Computed values

- Ti₂Sn₃SSe₉ (No. 8), 2D sheet, 2-layer-thick film: HSE06+D3(BJ) (remark: doubtful) work function Φ 6.1 eV
- Pd₇Cu (No. 225), neutral Pd vacancy (next to 12 Pd), 32-atom simulation cell, Pd-rich chemical potentials: optB88-vdW (remark: doubtful: it includes the strain energy of another functional's geometry) defect formation energy 1.0 eV
- Ti₄Pd₄Au₃ (No. 139), (1 0 1) surface plane, 9.9 Å thick film: DFT (PBEsol) work function Φ 4.0 eV
- Sc₄RhNi₂Zn (No. 166), Ru substituting for Rh, substituted fraction x = 1/4: AM05 (remark: doubtful: it includes the strain energy of another functional's geometry) ΔE_sub 0.7 eV